| Formula | Space group | System | Functional | Remark | Result |
|---|---|---|---|---|---|
| rutile GeO2 | P42/mnm | interstitial C, in the lowest form on its migration path | HSE06 hybrid DFT | not checked against measurements | relaxation volume (charge +2, Fermi level at the valence band top) 10.9 Å³; relaxation volume (charge +2, Fermi level at the conduction band bottom) 27.8 Å³ |
| cubic NiAl (nickel monoaluminide) | Pm-3m | interstitial F (Fᵢ) diffusion, at the highest-energy saddle point for 3D diffusion, F coordinated by 3 Al and 2 Ni | r2SCAN meta-GGA | rough, from a coarse k-mesh | relaxation volume 13.5 Å³ |